crystal & case & method & remark & result \\
\hline
near-interface N dangling bond with mixed back bonds (two Si, one Ga) for Si$_3$N$_4$ on polar-oriented Al$_{0.25}$Ga$_{0.75}$N & 1.1 Å into the amorphous Si3N4 from interface 1, the metal face, (0001), of Al0.25Ga0.75N against Si3N4 & HSE06 & one site in one model; this method missed its lab check & ε(+1/0) − E$_{VBM}$, Al$_{0.25}$Ga$_{0.75}$N 1.51 eV; trap depth below the Al$_{0.25}$Ga$_{0.75}$N conduction band edge, +1/0 transition 2.21 eV; E$_t$ − E$_v$ (+1/0), a-Si$_3$N$_4$ 0.82 eV; trap depth below the conduction band of amorphous Si$_3$N$_4$, +1/0 transition 3.62 eV; ε(0/-1) − E$_{VBM}$, Al$_{0.25}$Ga$_{0.75}$N 1.74 eV; trap depth below the Al$_{0.25}$Ga$_{0.75}$N conduction band edge, 0/-1 transition 1.98 eV \\
oxygen vacancy near the Al$_2$O$_3$/Al$_{0.25}$Ga$_{0.75}$N(0001) interface & 0.8 Å into amorphous Al$_2$O$_3$ from interface 1 (Ga face, (0001), of Al$_{0.25}$Ga$_{0.75}$N) & HSE06 & one site in one model; a metastable level; a nearby site is lower; a lower state of another sort isn't counted; a lower structure may be missing; this method missed its lab check & ε(+2/+1) − E$_{VBM}$, Al$_{0.25}$Ga$_{0.75}$N 2.42 eV \\